{"formula": "Ba3MnUS6", "sg": "R-3c", "xc": "r2SCAN+rVV10 and PBEsol+U", "high-frequency relative permittivity": 6.49, "ε_ionic": 10.0, "n": 2.55, "n_max − n_min": 0.261, "below-bandgap Fresnel reflectance": 0.190, "electronic polarizability [Å³ per formula unit]": 44.0}
{"formula": "Ga3PSe3", "sg": "Pmn21", "xc": "DFT-r2SCAN", "high-frequency relative permittivity": 7.50, "ε_ionic": 3.11, "n": 2.74, "n_max − n_min": 0.026, "below-bandgap Fresnel reflectance": 0.216, "electronic polarizability [Å³ per formula unit]": 27.1}
{"formula": "Ca2Cr2O7", "sg": "P-1", "xc": "DFT-HSE06", "high-frequency relative permittivity": 3.90, "n": 1.97, "n_max − n_min": 0.209, "below-bandgap Fresnel reflectance": 0.107, "electronic polarizability [Å³ per formula unit]": 16.6}
{"formula": "Li3Ga(BO3)2", "sg": "P-1", "xc": "DFT-HSE06", "high-frequency relative permittivity": 2.60, "n": 1.61, "n_max − n_min": 0.078, "below-bandgap Fresnel reflectance": 0.055, "electronic polarizability [Å³ per formula unit]": 9.66}
{"formula": "Ba2MnPtO6", "sg": "P-3m1", "xc": "r2SCAN+U and HSE06", "remark": "has imaginary modes", "high-frequency relative permittivity": 4.57, "n": 2.14, "n_max − n_min": 0.533, "below-bandgap Fresnel reflectance": 0.131, "electronic polarizability [Å³ per formula unit]": 18.8, "highest polar LO phonon frequency [cm⁻¹]": 650}
{"formula": "BaMgTe2", "sg": "Pnma", "xc": "DFT-HSE06", "high-frequency relative permittivity": 6.15, "n": 2.48, "n_max − n_min": 0.079, "below-bandgap Fresnel reflectance": 0.181, "electronic polarizability [Å³ per formula unit]": 21.0}
{"formula": "TlFe3(SO4)2(OH)6", "sg": "R-3m", "xc": "r2SCAN+U and HSE06", "high-frequency relative permittivity": 3.31, "ε_ionic": 6.66, "n": 1.82, "n_max − n_min": 0.048, "below-bandgap Fresnel reflectance": 0.085, "electronic polarizability [Å³ per formula unit]": 28.7}
{"formula": "MnCr2Se4", "sg": "Fd-3m", "xc": "DFT-HSE06", "high-frequency relative permittivity": 8.77, "n": 2.96, "n_max − n_min": 0.000, "below-bandgap Fresnel reflectance": 0.245, "electronic polarizability [Å³ per formula unit]": 26.1}